Crystal & Space group & Case & Method & Result \\
\hline
tetragonal UCu₂Ge₂ & I4/mmm & Zn-on-Ge substitution (Zn_Ge), substitution level 1/10 & PBEsol & density of states within about 0.4 eV of the Fermi level 1.390 states/eV per atom; spin polarisation near the Fermi level 74.38 %; net spin moment of the cell 11.97 μB; largest spin moment on one atom 2.076 μB \\
cubic Hf₃ZrO & Pm3̄m & S-on-O substitution (S_O), substitution level 1/8 & HSE12s & density of states within about 0.4 eV of the Fermi level 0.561 states/eV per atom \\
hexagonal nickel nitride & - & - & LDA & density of states within about 0.4 eV of the Fermi level 0.729 states/eV per atom \\
In3N2P & Cmc21 & Pb substituting for In (site 3 of 3), 1 in 12 & optB88-vdW & density of states within about 0.4 eV of the Fermi level 0.114 states/eV per atom \\